According to harmonic transition-state theory on RPBE//rev-vdW-DF2, the reaction Ru(EtCp)2* → Ru(cyclo[C(CH2CH2)CHCHCHCH])(EtCp)* + H* on Ru(10-11) has a base-10 logarithm of the per-site reverse rate constant in s⁻¹ at 300 °C and unit coverages of -9.9 and a log10 of the reactive sticking probability at 300 °C of -18.7.